## orthorhombic Be1 Cd2 Hg1 Se4 (Pmm2)
PET-OMAD-S+D3(BJ) (machine-learned potential) results
isotropic shear modulus μ (Hill approximation): 18.02 GPa
polycrystalline Young's modulus (Hill): 49.05 GPa
polycrystalline Poisson's ratio ν (Hill average): 0.361
polycrystalline longitudinal sound velocity: 3.581 km s⁻¹
shear sound speed (polycrystalline): 1.670 km s⁻¹
θD^el: 193.8 K

## Cd4Se3Te (Cmmm)
hybrid DFT (HSE06) results
volume per atom: 24.3 Å^3/atom